formula	symmetry	system	method	remark	surface energy [J/m²]
Be2Ga2O5	Ima2	(411) surface	r2SCAN	-	1.17
F<sub>4</sub>OW(100) slab	I4/m	-	r2SCAN+U+rVV10	-	0.11
Cd<sub>6</sub>I<sub>3</sub>InSb<sub>4</sub>(14-50) slab	R3	-	r2SCAN+rVV10	-	0.38
Br<sub>2</sub>NY<sub>2</sub>(0001) slab	P-3m1	-	r2SCAN	-	0.03
HO<sub>3</sub>Sc<sub>4</sub>(211) slab	Pm-3m	-	r2SCAN	-	1.20
Ba2Pb	P63/mmc	(11-24) surface	r2SCAN	-	0.46
AgInS<sub>2</sub>(331) slab	Fd-3m	-	r2SCAN	may be polar	0.59
AgCu<sub>2</sub>Sc<sub>3</sub>Se<sub>5</sub>Te(0001) slab	P31m	-	r2SCAN	may be polar	0.35
CsRbCd3Te4	Ima2	(100) surface	r2SCAN+rVV10	may be polar	0.68
Ba3MgGeN4	Pnna	(103) surface	r2SCAN	perhaps lowered by a distortion	0.88
O<sub>2</sub>Po(110) slab	Pa-3	-	r2SCAN	-	0.45
Al<sub>5</sub>SiZr<sub>2</sub>(112) slab	P-4m2	-	r2SCAN	-	1.56
ScCr(BO3)2	R-3	(10-14) surface	r2SCAN+U	-	1.09
B1 Cu2 Dy1 S4(10-10)	P3121, no. 152	-	r2SCAN	-	0.53
BiNaSe<sub>2</sub>(10-11) slab	R-3m	-	r2SCAN+rVV10	-	0.52
Be<sub>2</sub>Ni<sub>2</sub>P(11-20) slab	P3m1	non-spin-polarized	r2SCAN	-	1.81